Computed values

| crystal | space group | case | method | remark | result |
|---|---|---|---|---|---|
| splitting of WO(C₂H₄)F₃* into co-products WOF₃* and C₂H₄* on the (110) face of tungsten | - | - | r²SCAN+rVV10//rev-vdW-DF2 | the same calculation in rev-vdW-DF2 missed its lab check | barrier height from the adsorbed reactant to the transition state 0.40 eV |
| H-passivated Si(100)-2×1 with each dimer atom bonded to one H | - | reaction aniline → NHPh* + H* (by N-H scission, opening one of the surface's Si-Si bonds), slab cell with a surface area of 1.18 nm² | optB88-vdW//r²SCAN+rVV10 | not checked against measurements | reaction energy with the products still adsorbed, referenced to the separated reactants -0.76 eV |
| bare α-Al2O3(0001) | - | etch step *OH + *OH → *O + H2O(g) (H2O forming from OH and a neighbouring OH; once the site has reacted with 2 HF), 1.37 nm² cell | RPBE//r²SCAN+rVV10 | not checked against measurements; a better way to the gas may need less | energy change on desorption of the gaseous product 0.54 eV |
| GeAsSe | Pnna | F on Se's site | HSE06 | a charge may not be stable; this method missed its lab check on levels | zero-phonon line (ZPL) for hole capture at q = 0 1.24 eV; lattice relaxation energy for hole capture by the 0 charge state 0.68 eV; average phonon energy for hole capture in charge state 0 13 meV; HR factor S, lower limit (h⁺ capture, charge state 0) 51.5; classical barrier for nonradiative hole capture in charge state 0 0.12 eV; luminescence band maximum for radiative capture of a hole by the defect with charge 0 0.56 eV |
| clean Mo(110) vs. a-Si₃N₄, σ(NH₂) = 4.3 nm⁻², σ(NH) = 4.3 nm⁻² | - | initial uptake of MoCl5 after the inhibitor trimethylamine (100 Pa; a layer with a one-molecule gap in each cell wherever it stays), gas-phase precursor at a pressure of 10 Pa | transition-state theory on rev-vdW-DF2//r²SCAN+rVV10 (no better than guessing on published processes) | this method missed its lab check on sticking probabilities; first steps on ideal surfaces, not a film's selectivity; one patch of a glass that a learned potential made; the slab has a lower form; this approach missed its lab check on selectivity; uptake on Mo(110) may be too high; uptake on Si3N4 may be too high | orders of magnitude by which uptake on Mo(110) is faster than on Si₃N₄ at 250 °C 0.0; orders of magnitude by which uptake on Mo(110) is faster than on Si₃N₄ at 400 °C 0.5 |
| pair of neutral C and Kr atoms in vacuum | - | lowest-energy state found, zero impact parameter, as a function of c.m. collision energy | scalar-relativistic ωB97M-V | not checked against measurements | distance of closest approach r_0 at E = 1 eV 1.859 angstrom; distance of closest approach r_0 at E = 3 eV 1.598 angstrom; distance of closest approach r_0 at E = 10 eV 1.321 angstrom; distance of closest approach r_0 at E = 30 eV 1.085 angstrom; distance of closest approach r_0 at E = 100 eV 0.830 angstrom; distance of closest approach r_0 at E = 300 eV 0.592 angstrom |
| the aqueous equilibrium [AsO2(HO2)(OH)]⁻ ⇌ [AsO3(HO2)]²⁻ + H⁺ | - | ligand, in any protonation state: peroxide | ωB97M-V/SMD//B3LYP-D4 with 12 explicit outer waters | this method missed its lab check; the method's mean absolute error on like measurements is 1.6 log units | −log K_a at 25 °C 7.4; standard molar Gibbs energy of reaction at 25 °C 42.1 kJ/mol |
| gas-phase reaction BHCl2 → BHCl + Cl | - | - | ωB97M(2)//PBE0-D3(BJ) | not checked against measurements | bond dissociation enthalpy (BDE) at 298 K 511.5 kJ/mol |
| pair of neutral Ar and Fe atoms in vacuum | - | state: lowest found, energy reference: free atoms | scalar-relativistic PBE0 | not checked against measurements | interatomic potential at 1.1 Å 45.55 eV; interatomic potential at 1.2 Å 30.56 eV; interatomic potential at 1.3 Å 20.53 eV; interatomic potential at 1.4 Å 13.85 eV; interatomic potential at 1.5 Å 9.447 eV; interatomic potential at 1.6 Å 6.549 eV |
| 3-layer stack of WSi2N4 in AbBcBbA CaAbAaC AbBcBbA stacking | - | site order: bottom to top, uppercase = anion | rev-vdW-DF2 | not checked against measurements | atom-averaged electrostatic potential of layer 2 minus that of layer 1 (counting from the bottom) -132.0 mV; atom-averaged electrostatic potential of layer 3 minus that of layer 2 (counting from the bottom) 132.0 mV |
| a-SiO₂ with 4.1 Si-CH₃ groups/nm² | - | etch step (*O)2Si(CH3)2 + H2O(g) → (*O)Si(CH3)2(OH) + *OH (H2O breaking the Si-O back bond), cleavage of the 1.64 Å bond of the Si initially coordinated by O at 1.64 and 1.65 Å and C at 1.84 and 1.85 Å, cell area 1.45 nm² | transition-state theory on r²SCAN+rVV10 | this method missed its lab check on barriers; a higher saddle may lie on the way; may include the release of crowding strain; one patch of a glass that a learned potential made; one site of one small amorphous model | log10 of the forward rate per vacant site (s⁻¹) from the gas at a reactant partial pressure of 1 Torr and 25 °C -15.8; log10 of the forward rate per vacant site (s⁻¹) from the gas at a reactant partial pressure of 1 Torr and 250 °C -8.1; log10 of the forward rate per vacant site (s⁻¹) from the gas at a reactant partial pressure of 1 Torr and 600 °C -3.8; decadic logarithm of the barrier-crossing rate constant in s⁻¹ from the adsorbed state at 25 °C -12.7; decadic logarithm of the barrier-crossing rate constant in s⁻¹ from the adsorbed state at 250 °C -2.3; decadic logarithm of the barrier-crossing rate constant in s⁻¹ from the adsorbed state at 600 °C 3.2 |
| Ca-Ti co-doped h-BN-like GaN (8.33% Ca, 8.33% Ti of cation sites), constrained to be planar | - | zero pressure, one Ga₄₀Ca₄Ti₄N₄₈ SQS | r²SCAN+rVV10 | - | cell volume normalised by the number of cation sites 22.85 Å3; c/a ratio 1.366 |